Calculated properties

Rh₃CuB₂ [No. 72] by r2SCAN => average net Bader charge per Rh atom -0.12 e, average net Bader charge per Cu atom 0.24 e, average net Bader charge per B atom 0.06 e
Ni$_3$Cu$_3$Zn [P6$_3$/m] by r2SCAN => average net Bader charge per Ni atom -0.07 e, average net Bader charge per Cu atom -0.03 e, average net Bader charge per Zn atom 0.29 e
La$_2$YSnN [P4/mmm] by r2SCAN+rVV10 => average net Bader charge per La atom 1.26 e, average net Bader charge per Y atom 1.49 e, average net Bader charge per Sn atom -2.07 e, average net Bader charge per N atom -1.94 e
zeta-Cu$_{10}$Sb$_3$ by r2SCAN => average net Bader charge per Cu atom 0.04 e, average net Bader charge per Sb atom -0.12 e
Pd$_2$Ge$_3$ [Pnma] by r2SCAN => average net Bader charge per Pd atom -0.46 e, average net Bader charge per Ge atom 0.31 e
CaCo$_3$P$_2$ [C2/m] by r2SCAN => average net Bader charge per Ca atom 1.37 e, average net Bader charge per Co atom 0.06 e, average net Bader charge per P atom -0.78 e
BaLuCuSe$_3$ [Cmcm] by r2SCAN+rVV10 => average net Bader charge per Ba atom 1.45 e, average net Bader charge per Lu atom 1.91 e, average net Bader charge per Cu atom 0.30 e, average net Bader charge per Se atom -1.22 e
Y$_4$In$_5$S$_{13}$ [Pbam] by r2SCAN => average net Bader charge per Y atom 2.04 e, average net Bader charge per In atom 1.37 e, average net Bader charge per S atom -1.15 e
NaIn₂UI₆ [No. 146] by r2SCAN+U => average net Bader charge per Na atom 0.88 e, average net Bader charge per In atom 0.67 e, average net Bader charge per U atom 1.88 e, average net Bader charge per I atom -0.68 e
Sc8Fe2Rh [C2/m] by r2SCAN => average net Bader charge per Sc atom 1.13 e, average net Bader charge per Fe atom -2.96 e, average net Bader charge per Rh atom -3.14 e
La$_2$GaAl$_7$ [P4mm] by r2SCAN => average net Bader charge per La atom 1.34 e, average net Bader charge per Ga atom -1.99 e, average net Bader charge per Al atom -0.10 e
NbNiAs [Pnma] by r2SCAN => average net Bader charge per Nb atom 1.10 e, average net Bader charge per Ni atom -0.20 e, average net Bader charge per As atom -0.90 e